Computed values

At the r2SCAN+rVV10 level, monoclinic Cd3AsAt3 (No. 6) shows a formation enthalpy of -0.38 eV atom⁻¹.

According to r2SCAN+rVV10, triclinic MnLi2F5 (No. 2) has a formation enthalpy of -3.03 eV atom⁻¹.

According to DFT-PBE, orthorhombic SiO2 (No. 41) has a formation enthalpy of -2.74 eV atom⁻¹. When SiO2 (α) is measured, the formation enthalpy is -910.7 kJ/mol (single crystal, 298.15 K, calorimetry).

At the r2SCAN+rVV10 level, cubic Cu2CsAs (No. 227) shows a formation enthalpy of -0.04 eV atom⁻¹.

At the DFT-r2SCAN level, hexagonal AgEuP (No. 194) shows a formation enthalpy of -0.90 eV atom⁻¹.

According to DFT-r2SCAN, cubic FeTe2 (No. 205) has a formation enthalpy of -0.04 eV atom⁻¹. When FeTe2 (ε, Pnnm) is measured, the formation enthalpy is -17.3 kcal/mol, or -0.25 eV/atom (298 K).

According to r2SCAN+U, rhombohedral VTiCl6 (No. 146) has a formation enthalpy of -1.64 eV atom⁻¹.

At the DFT-r2SCAN level, orthorhombic OsMn2 (No. 63) shows a formation enthalpy of -0.07 eV atom⁻¹.